Simulation summary

W (Pm3̄n, #223), ruthenium diffusing by the vacancy mechanism, on the W sublattice, in a pair with one W vacancy by optB86b-vdW on r²SCAN geometries (remark: the same calculation in r2SCAN missed its lab check on differences between solutes) → diffusion activation energy at the equilibrium vacancy concentration 6.40 eV, extrinsic diffusion activation energy (fixed vacancy concentration) 2.79 eV
TiSi₂ (Fddd, #70), zinc diffusing by the vacancy mechanism, at a Si lattice site with a paired Si vacancy, cell axes ordered a < b < c, rich limits bounded by the pure elements or by spontaneously forming vacancies, no competing compounds included by optB86b-vdW on r²SCAN geometries (remark: the same calculation in r2SCAN missed its lab check; diffusion in real samples may be far faster) → activation energy for diffusion including vacancy formation in the titanium-rich limit 2.34 eV, activation energy for diffusion including vacancy formation in the silicon-rich limit 3.17 eV
WC (P6̄m2, #187), manganese diffusing by the vacancy mechanism, replacing tungsten, paired with a vacancy on the W sublattice, rich limits from elemental solids or vacancy formation energy falling to zero, secondary compounds ignored by optB86b-vdW on r²SCAN geometries (remark: the same calculation in r2SCAN missed its lab check; diffusion in real samples may be far faster) → activation energy for diffusion including vacancy formation in the tungsten-rich limit 10.27 eV, activation energy for diffusion including vacancy formation in the carbon-rich limit 9.78 eV
NiAl (Pm3̄m, #221), titanium diffusing by the vacancy mechanism, replacing aluminum, paired with a vacancy on the Al sublattice, rich limits from elemental solids or vacancy formation energy falling to zero, secondary compounds ignored by r2SCAN (remark: this method missed its lab check; an upper bound; diffusion in real samples may be far faster) → activation energy for diffusion including vacancy formation in the nickel-rich limit 2.90 eV, activation energy for diffusion including vacancy formation in the aluminum-rich limit 3.96 eV
Cu (Fm3̄m, #225), iridium diffusing by the vacancy mechanism, on the Cu sublattice, in a pair with one Cu vacancy by RPBE on r²SCAN geometries (remark: the same calculation in r2SCAN missed its lab check on differences between solutes) → diffusion activation energy at the equilibrium vacancy concentration 2.32 eV, extrinsic diffusion activation energy (fixed vacancy concentration) 1.36 eV
NiSi (Pnma, #62), nickel vacancy migration, diffusion of a constituent element, unit-cell axis lengths b < a < c, rich conditions set by equilibrium with the elemental solids or by vacancy formation energies falling to zero, other compounds disregarded by RPBE on r²SCAN geometries (remark: the same calculation in r2SCAN missed its lab check; an upper bound; diffusion in real samples may be far faster) → activation energy for diffusion including vacancy formation in the nickel-rich limit 4.18 eV, activation energy for diffusion including vacancy formation in the silicon-rich limit 3.26 eV
TaSi₂ (P6₂22, #180), cobalt diffusing by the vacancy mechanism, replacing silicon, paired with a vacancy on the Si sublattice, rich limits from elemental solids or vacancy formation energy falling to zero, secondary compounds ignored by optB86b-vdW on r²SCAN geometries (remark: the same calculation in r2SCAN missed its lab check; diffusion in real samples may be far faster) → activation energy for diffusion including vacancy formation in the tantalum-rich limit 2.24 eV, activation energy for diffusion including vacancy formation in the silicon-rich limit 2.92 eV
Al₃Sc (Pm3̄m, #221), aluminum vacancy migration, self-diffusion, rich conditions limited only by precipitation of the pure elements or spontaneous vacancies, not by secondary compounds by RPBE on r²SCAN geometries (remark: the same calculation in r2SCAN missed its lab check; diffusion in real samples may be far faster) → activation energy for diffusion including vacancy formation in the aluminum-rich limit 2.26 eV, activation energy for diffusion including vacancy formation in the scandium-rich limit 1.67 eV
Ru (P6₃/mmc, #194), silver diffusing by the vacancy mechanism, on the Ru sublattice, in a pair with one Ru vacancy by r2SCAN (remark: this method missed its lab check on differences between solutes) → diffusion activation energy at the equilibrium vacancy concentration 4.71 eV, extrinsic diffusion activation energy (fixed vacancy concentration) 1.89 eV
VN (P6̄m2, #187), tungsten diffusing by the vacancy mechanism, replacing vanadium, paired with a vacancy on the V sublattice, rich limits from elemental solids or vacancy formation energy falling to zero, secondary compounds ignored by PBEsol on r²SCAN geometries (remark: the same calculation in r2SCAN missed its lab check; diffusion in real samples may be far faster) → activation energy for diffusion including vacancy formation in the vanadium-rich limit 7.92 eV, activation energy for diffusion including vacancy formation in the nitrogen-rich limit 5.16 eV
CoSi₂ (Fm3̄m, #225), aluminum diffusing by the vacancy mechanism, replacing silicon, paired with a vacancy on the Si sublattice, rich limits from elemental solids or vacancy formation energy falling to zero, secondary compounds ignored by RPBE on r²SCAN geometries (remark: the same calculation in r2SCAN missed its lab check; a structure wasn't relaxed in its final electronic state; a saddle isn't fully relaxed; an upper bound; diffusion in real samples may be far faster) → activation energy for diffusion including vacancy formation in the cobalt-rich limit 2.94 eV, activation energy for diffusion including vacancy formation in the silicon-rich limit 3.56 eV
Ta₂C (P3̄m1, #164), copper diffusing by the vacancy mechanism, replacing tantalum, paired with a vacancy on the Ta sublattice, rich limits from elemental solids or vacancy formation energy falling to zero, secondary compounds ignored by r2SCAN (remark: this method missed its lab check; diffusion in real samples may be far faster) → activation energy for diffusion including vacancy formation in the tantalum-rich limit 7.97 eV, activation energy for diffusion including vacancy formation in the carbon-rich limit 6.87 eV
TaC (Fm3̄m, #225), ruthenium diffusing by the vacancy mechanism, replacing carbon, paired with a vacancy on the C sublattice, rich limits from elemental solids or vacancy formation energy falling to zero, secondary compounds ignored by r2SCAN (remark: this method missed its lab check; diffusion in real samples may be far faster) → activation energy for diffusion including vacancy formation in the tantalum-rich limit 2.68 eV, activation energy for diffusion including vacancy formation in the carbon-rich limit 3.32 eV
Nb (Im3̄m, #229), ruthenium diffusing by the vacancy mechanism, on the Nb sublattice, in a pair with one Nb vacancy by PBEsol on r²SCAN geometries (remark: the same calculation in r2SCAN missed its lab check on differences between solutes) → diffusion activation energy at the equilibrium vacancy concentration 4.39 eV, extrinsic diffusion activation energy (fixed vacancy concentration) 1.53 eV
RuAl (Pm3̄m, #221), cobalt diffusing by the vacancy mechanism, replacing aluminum, paired with a vacancy on the Al sublattice, rich limits from elemental solids or vacancy formation energy falling to zero, secondary compounds ignored by r2SCAN (remark: this method missed its lab check; an upper bound; the vacancy wasn't relaxed in its final electronic state; diffusion in real samples may be far faster) → activation energy for diffusion including vacancy formation in the ruthenium-rich limit 5.90 eV, activation energy for diffusion including vacancy formation in the aluminum-rich limit 7.32 eV
CuAl₂ (I4/mcm, #140), magnesium diffusing by the vacancy mechanism, replacing aluminum, paired with a vacancy on the Al sublattice, rich limits from elemental solids or vacancy formation energy falling to zero, secondary compounds ignored by PBEsol on r²SCAN geometries (remark: the same calculation in r2SCAN missed its lab check; an upper bound; diffusion in real samples may be far faster) → activation energy for diffusion including vacancy formation in the copper-rich limit 1.72 eV, activation energy for diffusion including vacancy formation in the aluminum-rich limit 1.98 eV
W₂C (P3̄1m, #162), cobalt diffusing by the vacancy mechanism, replacing tungsten, paired with a vacancy on the W sublattice, rich limits from elemental solids or vacancy formation energy falling to zero, secondary compounds ignored by r2SCAN (remark: this method missed its lab check; a lower path may be missing; diffusion in real samples may be far faster) → activation energy for diffusion including vacancy formation in the tungsten-rich limit 3.89 eV, activation energy for diffusion including vacancy formation in the carbon-rich limit 3.85 eV
TaN (P6̄m2, #187), nickel diffusing by the vacancy mechanism, replacing nitrogen, paired with a vacancy on the N sublattice, rich limits from elemental solids or vacancy formation energy falling to zero, secondary compounds ignored by r2SCAN (remark: this method missed its lab check; may not be converged with the cell's size; diffusion in real samples may be far faster) → activation energy for diffusion including vacancy formation in the tantalum-rich limit 4.71 eV, activation energy for diffusion including vacancy formation in the nitrogen-rich limit 7.36 eV
Ti₂AlC (P6₃/mmc, #194), molybdenum diffusing by the vacancy mechanism, on the Al sublattice, in a pair with one Al vacancy by optB86b-vdW on r²SCAN geometries (remark: the same calculation in r2SCAN missed its lab check; an upper bound; diffusion in real samples may be far faster) → diffusion activation energy at the equilibrium vacancy concentration, bulk Al reference 3.70 eV
WSi₂ (I4/mmm, #139), indium diffusing by the vacancy mechanism, replacing silicon, paired with a vacancy on the Si sublattice, rich limits from elemental solids or vacancy formation energy falling to zero, secondary compounds ignored by r2SCAN (remark: this method missed its lab check; may not be converged with the cell's size; diffusion in real samples may be far faster) → activation energy for diffusion including vacancy formation in the tungsten-rich limit 2.26 eV, activation energy for diffusion including vacancy formation in the silicon-rich limit 2.73 eV
TiAl3 (I4/mmm), Na migration by the vacancy mechanism, on Al's site, paired with a vacancy of Al, rich limits set by the pure elements or spontaneous vacancies, ignoring other compounds by PBEsol on r²SCAN geometries (remark: the same calculation in r2SCAN missed its lab check; an upper bound; diffusion in real samples may be far faster) → activation energy for diffusion including vacancy formation in the titanium-rich limit 2.91 eV, activation energy for diffusion including vacancy formation in the aluminum-rich limit 3.45 eV
TiN (Fm3̄m, #225), cobalt diffusing by the vacancy mechanism, replacing nitrogen, paired with a vacancy on the N sublattice, rich limits from elemental solids or vacancy formation energy falling to zero, secondary compounds ignored by r2SCAN (remark: this method missed its lab check; diffusion in real samples may be far faster) → activation energy for diffusion including vacancy formation in the titanium-rich limit 2.64 eV, activation energy for diffusion including vacancy formation in the nitrogen-rich limit 4.85 eV
ZrN (Fm3̄m, #225), titanium diffusing by the vacancy mechanism, replacing zirconium, paired with a vacancy on the Zr sublattice, rich limits from elemental solids or vacancy formation energy falling to zero, secondary compounds ignored by RPBE on r²SCAN geometries (remark: the same calculation in r2SCAN missed its lab check; diffusion in real samples may be far faster) → activation energy for diffusion including vacancy formation in the zirconium-rich limit 5.55 eV, activation energy for diffusion including vacancy formation in the nitrogen-rich limit 3.58 eV
MoC (P6̄m2, #187), copper diffusing by the vacancy mechanism, replacing carbon, paired with a vacancy on the C sublattice, rich limits from elemental solids or vacancy formation energy falling to zero, secondary compounds ignored by r2SCAN (remark: this method missed its lab check; diffusion in real samples may be far faster) → activation energy for diffusion including vacancy formation in the molybdenum-rich limit 3.37 eV, activation energy for diffusion including vacancy formation in the carbon-rich limit 3.80 eV